DFT results

compound & space group & theory & gap slope with pressure [meV/GPa] & calculated gap slope with log volume [eV] & calculated least direct gap slope with log volume [eV] & hydrostatic bulk modulus [GPa] \\
\hline
Ca2MgBiSb & Cmc21 & r2SCAN+rVV10 & -158 & 5.31 & 4.57 & 33.6 \\